First-principles data

We ran r2SCAN meta-GGA on V3NiIr2 (space group Cmmm) and found that its L* (CIELAB colour) is 84, its CIE 1976 a* coordinate is -1, its CIE 1976 b* coordinate is 0.00 and its C*ab is 1.
When CrHfTiO6 (space group P42nm) is calculated with r2SCAN+U, the on-site magnetic moment m_Cr is 1.77 Bohr magnetons and the on-site magnetic moment m_Ti is 0.04 Bohr magnetons.
When Al12CaSi4O27 (space group #147) is calculated with r2SCAN meta-GGA, the electron effective mass in the ab plane is 0.45 m_e and the electron effective mass along [001] is 0.51 m_e.
We ran HSE06 hybrid DFT on C17H13ClO2 (space group #4) and found that its theoretical direct gap Eg^dir is 4.25 eV and its theoretical band-gap energy (incl. SOC) is 4.19 eV.
We ran r2SCAN+U on LiCoPdO4 (space group Imma) and found that its cell volume per atom is 10.0 Å³/atom.
When ordered SrGe1.5Si0.5 (space group #69) is calculated with r2SCAN meta-GGA, the imaginary dielectric function ε2 (interband only) at 3 eV is 11 and the imaginary dielectric function ε2 (interband only) at 5 eV is 7.4.
When PtPd6Rh (space group #123) is calculated with r2SCAN meta-GGA, the imaginary dielectric function ε2 (interband only) at 3 eV is 11 and the imaginary dielectric function ε2 (interband only) at 5 eV is 4.5.
When ScFe10Si2 (space group Immm) is calculated with r2SCAN meta-GGA, the nearest-neighbour spacing d(Fe–Fe) is 2.36 Å, the nearest-neighbour bond length d(Fe–Si) is 2.38 Å and the nearest-neighbour bond length d(Sc–Fe) is 2.90 Å.
When CaMgSnO4 (space group Imma) is calculated with r2SCAN meta-GGA, the dE_g/dP is 37.0 meV/GPa, the theoretical band-gap deformation potential dE_g/d ln V is -4.78 eV, the theoretical change in the smallest direct energy gap per unit volumetric strain is -4.97 eV and the bulk modulus B is 129 GPa.
We ran HSE06 hybrid DFT on Cs2Br5Cl12 (space group C2/m) and found that its maximum magnitude of the atomic-sphere moment μ(Br) is 0.23 Bohr magnetons.
We ran r2SCAN+rVV10 on CPO2NF2 (space group #82) and found that its mean Bader atomic volume of carbon is 4.9 Å3, its mean Bader atomic volume of phosphorus is 2.9 Å3, its mean Bader atomic volume of oxygen is 19.0 Å3, its mean Bader atomic volume of nitrogen is 17.3 Å3 and its mean Bader atomic volume of fluorine is 15.2 Å3.
We ran r2SCAN meta-GGA on Na2Cu2Se3 (space group C2/m) and found that its unscreened Drude plasma frequency ħω_p is 2.02 eV, its lowest bare plasma energy over all polarisations is 1.26 eV, its lowest volume plasmon energy Ep is 15.88 eV, its solar absorptance of an opaque sample is 72 %, its light transmittance τv of a 10 nm layer is 77 % and its spectral width of the hyperbolic regime is 0.19 eV.